DFT results

According to SG4, a (11-20) film of NiAuSnSb (about 10 Å thick (on the ordered crystal's own axes), with Ge for the outermost Sn) has an E_vac − EF of 4.51 eV.